DFT results

ZrNbAl6 (space group C2/m) | SevenNet-l3i5 (machine-learned potential) | lowest optical phonon frequency at Γ (imaginary shown as negative) 117.9 cm⁻¹
rhombohedral CaF6Mn (space group R-3, no. 148), ε_[0001] = -1.5%, uniaxial | HSE06 | lowest optical phonon frequency at Γ (imaginary shown as negative) 53.72 cm⁻¹
tetragonal magnesium boronitride (Mg3BN3) (space group P4/mmm, no. 123), ε_biax = -1.5% in the (001) plane | PBEsol | lowest optical phonon frequency at Γ (imaginary shown as negative) 144.5 cm⁻¹
cubic PdZn2 (space group Fm-3m, no. 225) | r2SCAN | lowest optical phonon frequency at Γ (imaginary shown as negative) 151.1 cm⁻¹
trigonal Ge7Pb (space group P3m1, no. 156) | r2SCAN (remark: metallic, and in good metals electrons carry most of the heat; the lattice part leaves out scattering by electrons, so may be too high) | lowest optical phonon frequency at Γ (imaginary shown as negative) 32.64 cm⁻¹ | orientation-averaged phonon thermal conductivity at room temperature 11.94 W m⁻¹ K⁻¹ | lattice thermal conductivity κ⊥ (normal to c) at room temperature 14.98 W m⁻¹ K⁻¹ | lattice thermal conductivity parallel to c (300 K) 5.846 W m⁻¹ K⁻¹ | isotopically pure lattice thermal conductivity κ_pure at room temperature, averaged over x, y and z 12.93 W m⁻¹ K⁻¹
double perovskite Sr2AlTaO6 (space group Fm-3m), +2.4% uniaxial strain along [001] | HSE06 | lowest optical phonon frequency at Γ (imaginary shown as negative) -39.92 cm⁻¹
hexagonal molybdenum mononitride (MoN) (space group P6_3/mmc, no. 194) | HISS | lowest optical phonon frequency at Γ (imaginary shown as negative) 130.8 cm⁻¹
rhombohedral BCa2HN2 (space group R-3m, no. 166) | PBEsol | lowest optical phonon frequency at Γ (imaginary shown as negative) 74.58 cm⁻¹ | ε∞ (isotropic average) 3.875 | n∞ (orientational average) 1.968 | optical birefringence (extraordinary minus ordinary) 0.077